Calculated properties

As4Mn2V in C2/m, no. 12 was studied in DFT (r2SCAN), where its states at the Fermi level per eV per atom of its element (V 3d) equals 0.45, its states at the Fermi level per eV per atom of its element (Mn 3d) equals 0.25, its states at the Fermi level per eV per atom of its element (As 4s) equals 0.013 and its states at the Fermi level per eV per atom of its element (As 4p) equals 0.21.
NiRhSr2 in R3m, no. 160 was studied in r²SCAN+rVV10, where its states at the Fermi level per eV per atom of its element (Sr 4d) equals 0.45, its states at the Fermi level per eV per atom of its element (Ni 3d) equals 1.69 and its states at the Fermi level per eV per atom of its element (Rh 4d) equals 1.38.
Within DFT (r2SCAN), Al10CaPd2 in Cmcm, no. 63 is found to have a states at the Fermi level per eV per atom of its element (Ca 3d) of 0.29, a states at the Fermi level per eV per atom of its element (Pd 4d) of 0.18 and a states at the Fermi level per eV per atom of its element (Al 3p) of 0.22.
Within r²SCAN+U, BiCa2NiO6 in P21/m, no. 11 is found to have a states at the Fermi level per eV per atom of its element (Ca 3d) of 0.010, a states at the Fermi level per eV per atom of its element (Ni 3d) of 0.21, a states at the Fermi level per eV per atom of its element (Bi 6s) of 0.005, a states at the Fermi level per eV per atom of its element (Bi 6p) of 0.008 and a states at the Fermi level per eV per atom of its element (O 2p) of 0.15.
Within r²SCAN+rVV10, Ba4OSbTe in Cmcm, no. 63 is found to have a states at the Fermi level per eV per atom of its element (Ba 5d) of 1.06, a states at the Fermi level per eV per atom of its element (Sb 5s) of 0.006, a states at the Fermi level per eV per atom of its element (Sb 5p) of 0.12, a states at the Fermi level per eV per atom of its element (O 2p) of 0.061, a states at the Fermi level per eV per atom of its element (Te 5s) of 0.006 and a states at the Fermi level per eV per atom of its element (Te 5p) of 0.058.
VMn2CoIr2Ga2 in P-4m2 was studied in DFT (r2SCAN), where its states at the Fermi level per eV per atom of its element (V 3d) equals 0.69, its states at the Fermi level per eV per atom of its element (Mn 3d) equals 0.35, its states at the Fermi level per eV per atom of its element (Co 3d) equals 0.51, its states at the Fermi level per eV per atom of its element (Ir 5d) equals 0.45, its states at the Fermi level per eV per atom of its element (Ga 4s) equals 0.029 and its states at the Fermi level per eV per atom of its element (Ga 4p) equals 0.16.
Within DFT (r2SCAN), Ag12Ca2Ga5 in R-3m, no. 166 is found to have a states at the Fermi level per eV per atom of its element (Ca 3d) of 0.35, a states at the Fermi level per eV per atom of its element (Ag 4d) of 0.038, a states at the Fermi level per eV per atom of its element (Ga 4s) of 0.063 and a states at the Fermi level per eV per atom of its element (Ga 4p) of 0.30.
Within DFT (r2SCAN), YAu3In in Pmmn is found to have a states at the Fermi level per eV per atom of its element (Y 4d) of 0.65, a states at the Fermi level per eV per atom of its element (Au 5d) of 0.071, a states at the Fermi level per eV per atom of its element (In 5s) of 0.076 and a states at the Fermi level per eV per atom of its element (In 5p) of 0.44.
Within DFT (r2SCAN), CuFeRh14 in Amm2, no. 38 is found to have a states at the Fermi level per eV per atom of its element (Fe 3d) of 0.49, a states at the Fermi level per eV per atom of its element (Rh 4d) of 1.30 and a states at the Fermi level per eV per atom of its element (Cu 3d) of 0.51.
Within DFT (r2SCAN), Ga3NiV12 in Pmmm, no. 47 is found to have a states at the Fermi level per eV per atom of its element (V 3d) of 1.22, a states at the Fermi level per eV per atom of its element (Ni 3d) of 0.53, a states at the Fermi level per eV per atom of its element (Ga 4s) of 0.020 and a states at the Fermi level per eV per atom of its element (Ga 4p) of 0.24.
Within DFT (r2SCAN), Al11RuSr in C2/m, no. 12 is found to have a states at the Fermi level per eV per atom of its element (Sr 4d) of 0.32, a states at the Fermi level per eV per atom of its element (Ru 4d) of 0.60 and a states at the Fermi level per eV per atom of its element (Al 3p) of 0.23.
Au2TeSe in Cm was studied in r²SCAN+rVV10, where its states at the Fermi level per eV per atom of its element (Au 5d) equals 0.063, its states at the Fermi level per eV per atom of its element (Te 5s) equals 0.007, its states at the Fermi level per eV per atom of its element (Te 5p) equals 0.25 and its states at the Fermi level per eV per atom of its element (Se 4p) equals 0.19.